Computed values

* amorphous SiO2 with 4.1 OH/nm², reaction Ru(dmbd)(CO)3 → Ru(dmbd)(CO)2* + CO (Ru(dmbd)(CO)3 = tricarbonyl(2,3-dimethylbutadiene)ruthenium) at a full inhibitor layer of butylphosphonic acid (bound by BuPO3H2 + OH* → PC4H10O3* + H2O; 3.4 per nm²), lateral cell area: 1.45 nm²: rev-vdW-DF2//r2SCAN+rVV10 (remark: not checked against measurements; from a constrained structure, not a true saddle; one patch of a glass that a learned potential made; the slab has a lower form) TS energy relative to separated reactants 4.89 eV, E_a from the adsorbed state 5.56 eV